Computed values

crystal; method; remark; shortest Mo–Si bond length between adsorbate and surface [angstrom]; minimum Mo-Mo bond length between adsorbate and surface [angstrom]; shortest O–Si bond length between adsorbate and surface [angstrom]; Mo-Br bond length of the adsorbed species [angstrom]; Mo-O bond length of the adsorbed species [angstrom]
surface-bound MoO2Br on silicon-terminated tetragonal MoSi2(112); rev-vdW-DF2; the surface itself rearranges; 2.56; 3.28; 1.68; 2.53; 1.94